CaFeOTe in P21/m, -2% biaxial strain in the (001) plane
functional: HSE06 hybrid DFT
calculated electronic band gap: 2.50 eV